formula & system & method & remark & result \\
\hline
bare Ir(111) & N atom (bonded to 2 C and Al, and to Ir of the surface; one of 2 alike) of intact adsorbed Al(NMe2)3, coverage 0.98 per nm² & PBEsol ΔSCF on r²SCAN+rVV10 geometries & not checked against measurements & core-level N 1s binding-energy shift (relative to N bonded to 2 C and Al in gaseous Al(NMe2)3, after adding the adsorbate-free surface's work function) 0.54 eV \\
β-Si$_3$N$_4$(0001) (6.0 NH$_2$/nm², 6.0 NH/nm²) & N atom (in Cl2H3N2Si; bonded to H, N and Si) of the adsorbed product of the step N-SiCl3* + N2H4 → N-SiCl2(NHNH2)* + HCl (earlier: SiCl4 binds at N-H and loses Cl as HCl), adsorption density 0.67 nm⁻² & PBEsol ΔSCF on r²SCAN+rVV10 geometries & not checked against measurements; the product may have lower forms & N 1s core-level shift with respect to N bound to 2 H and another N in gaseous N$_2$H$_4$ -1.98 eV \\